DFT results

GaAlAs2 (space group P-4m2) in which Si replaces 3.12% of the Ga atoms (3.4×10²⁰ cm⁻³), ordered alloy, periodic dopants in charge state q = 0, undoped lattice parameters from r2SCAN, w/o SOC by r2SCAN (remark: not checked against measurements) -> E_c(Γ) − E_CBM in the undoped host 0.074 eV, shift of the Γ-point conduction band valley relative to E_C after doping 0.002 eV, undoped-host energy of the Γ–M conduction valley 0.94 of the way from Γ toward M, measured from the CBM 0.304 eV, variation with doping of E_c − E_CBM for the valley at 0.94 of the way from Γ to M 0.021 eV